crystal; space group; case; theory; result
Hf4O; Cmce, orthorhombic; (131) face; r2SCAN+rVV10; specific surface energy 2.46 J/m²
ScAlO3 perovskite; Pnma, orthorhombic; -; hybrid DFT (HSE06); "HSE06 Fermi surface complexity factor for electrons 2.9; minimum eigenvalue of the electron effective mass tensor at the HSE06 level 2.02 mₑ; me* (HSE06, heaviest direction) 29.33 mₑ; minimum vertical separation between the two lowest conduction bands near the CBM (HSE06) 0.00 eV; assured electron Fermi-surface complexity factor Nv*K* at the HSE06 level 2.7; assured electron DOS mass mde calculated with the HSE06 hybrid functional 5.42 mₑ"
ordered Mg0.25Hg0.75Se; P-43m, cubic; -; r2SCAN+rVV10; "degree of elongation of the equilibrium particle shape 1; flatness of the minimum-surface-energy crystal shape 1; mean specific surface energy of the Wulff polyhedron 0.26 J/m²; formation energy of a 5 nm nanoparticle -0.453 eV atom⁻¹"
Cr8Ru; I4/mmm, tetragonal; -; DFT (r2SCAN); magnetization M 0.00 μB per atom
GaAl2P3; Cc, monoclinic; -; DFT (r2SCAN); magnetization M 0.00 μB per atom
scheelite-type CaMoO4; I41/a; neutral O vacancy; hybrid DFT (HSE06); change in total supercell magnetisation on introducing a vacancy 0.00 μ_B
TiVB4; Immm, orthorhombic; -; DFT (r2SCAN); "shear modulus μ 263 GPa; E 599 GPa"
ilmenite NiTiO3; R-3; -; DFT (r2SCAN); incompressibility 202 GPa